Simulation summary

| Compound | Space group | Case | Method | Remark | Formation energy [eV] |
|---|---|---|---|---|---|
| ZnGaBi | F-43m | neutral N interstitial, 24-atom cell, from the pure elements | DFT-PBEsol | doubtful | 1.28 |
| indium gallium aluminum nitride (In3GaAl2N6) | R3 | neutral In vacancy defect, 24-atom cell, chemical potentials of the pure elements | DFT-PBEsol | - | 6.20 |
| V2ZnN | R-3m | neutral Zn vacancy, 28-atom cell, from the pure elements | WC | doubtful: it includes the strain energy of another functional's geometry | 2.43 |
| barium iridium platinum germanide (Ba2IrPt3Ge4) | P-4m2 | neutral native Pt interstitial, 30-atom cell, chemical potentials of the pure elements | PET-OMAD-S (machine-learned potential) | - | 1.54 |
| Ir5Ge7 | I4mm | neutral Ge vacancy (site 2 of 3), 36-atom cell, Ge-rich | PET-MAD-S 1.6 (machine-learned potential) | - | 1.79 |
| In6Al2P7Sb | R3m | neutral Sb-on-In antisite (site 4 of 6), 48-atom cell, from the pure elements | DFT-HSE06 | doubtful: it includes the strain energy of another functional's geometry | 1.49 |
| cadmium gallium aluminum oxide (CdGa5Al5O16) | Cm | neutral O vacancy defect (site 4 of 12), 27-atom cell, chemical potentials of the pure elements | vdW-DF-cx | doubtful: it includes the strain energy of another functional's geometry | 5.56 |
| ordered Mg0.125Cd0.75Zn0.125Se | I-4m2 | neutral H interstitial, 32-atom cell, chemical potentials of the pure elements | DFT-PBEsol | doubtful | 1.48 |